Compound & Case & Theory & Lowest Wiberg bond order from Bi to the ligand's carboxyl O & Highest Wiberg bond order from Bi to the ligand's carboxyl O & Lowest Wiberg bond order from Bi to the ligand's amine N & Highest Wiberg bond order from Bi to the ligand's amine N & Lowest Wiberg bond order from Bi to water & Highest Wiberg bond order from Bi to water \\
\hline
[Bi(C$_{2}$H$_{4}$NO$_{2}$)$_{2}$(H$_{2}$O)$_{3}$]⁺ in aqueous solution & roughly pentagonal bipyramidal, singlet, ligand bound by 2 amine N and 2 carboxyl O; ligand, in any protonation state: glycinate & ωB97M-V/SMD//B3LYP-D4 with no outer waters & 0.40 & 0.44 & 0.34 & 0.39 & 0.12 & 0.15 \\